Computed values

Formula  Space group  Method  Result
Sr2Ge  Fm-3m  r²SCAN+rVV10  net magnetic moment μ 0.00 μB/atom
Y5In3  I4/mcm  DFT-r2SCAN  net transport spin polarization along the majority-spin direction 12 %; minimum plasma frequency over all directions 1.40 eV; maximum directional plasma frequency ωp,max 2.98 eV; resistivity × mean free path (ρλ) 39.5 10⁻¹⁶ Ω m²; ρλ figure of merit along the optimum axis 22.1 10⁻¹⁶ Ω m²; ρλ figure of merit along the least favorable axis 65.3 10⁻¹⁶ Ω m²